{"compound": "Sc2 Se3", "space_group": "C2/m, monoclinic", "method": "PBEsol", "shear sound speed (polycrystalline) [km s⁻¹]": 2.434, "Debye temperature ΘD from the average sound velocity [K]": 282.7}
{"compound": "Sr4Au4In3Ag", "space_group": "P1", "method": "PET-OMAD-S (machine-learned potential)", "shear sound speed (polycrystalline) [km s⁻¹]": 1.355, "Debye temperature ΘD from the average sound velocity [K]": 154.4}
{"compound": "Ag1 Sc1 Sn1 Zn1", "space_group": "Pmmm, orthorhombic", "method": "HSE06", "shear sound speed (polycrystalline) [km s⁻¹]": 2.369, "Debye temperature ΘD from the average sound velocity [K]": 292.0}
{"compound": "N4 Ti1 V1 Zr2", "space_group": "I4/mmm, tetragonal", "method": "PBEsol", "remark": "not the ground state", "shear sound speed (polycrystalline) [km s⁻¹]": 4.955, "Debye temperature ΘD from the average sound velocity [K]": 745.7}
{"compound": "In1 Sc3 Te6 Tl2", "space_group": "C2/m, monoclinic", "method": "PET-OMat-S (machine-learned potential)", "shear sound speed (polycrystalline) [km s⁻¹]": 1.853, "Debye temperature ΘD from the average sound velocity [K]": 192.7}
{"compound": "In1 Ni2 Pd1 Sn2", "space_group": "Imma, orthorhombic", "method": "PET-OMat-S (machine-learned potential)", "shear sound speed (polycrystalline) [km s⁻¹]": 2.184, "Debye temperature ΘD from the average sound velocity [K]": 274.7}
{"compound": "Co1 Fe1 Ni5 Pt1", "space_group": "P4/mmm, tetragonal", "method": "PBEsol", "shear sound speed (polycrystalline) [km s⁻¹]": 3.095, "Debye temperature ΘD from the average sound velocity [K]": 460.3}
{"compound": "S5 Te1 Zn6", "space_group": "Cm, monoclinic", "method": "PBEsol", "shear sound speed (polycrystalline) [km s⁻¹]": 2.646, "Debye temperature ΘD from the average sound velocity [K]": 321.4}
{"compound": "Pt3Se6S2", "space_group": "P1", "method": "PBEsol", "shear sound speed (polycrystalline) [km s⁻¹]": 2.152, "Debye temperature ΘD from the average sound velocity [K]": 265.4}
{"compound": "CuNiBi2In8", "space_group": "I4/mmm", "method": "MACE-MPA-0 (machine-learned potential)", "shear sound speed (polycrystalline) [km s⁻¹]": 1.373, "Debye temperature ΘD from the average sound velocity [K]": 153.2}
{"compound": "Be1 Hg2 S3", "space_group": "Imm2, orthorhombic", "method": "PBEsol", "shear sound speed (polycrystalline) [km s⁻¹]": 1.928, "Debye temperature ΘD from the average sound velocity [K]": 234.1}
{"compound": "Al3 Co3 Li3 Nb1 V2", "space_group": "Imm2, orthorhombic", "method": "PBEsol", "shear sound speed (polycrystalline) [km s⁻¹]": 4.222, "Debye temperature ΘD from the average sound velocity [K]": 608.0}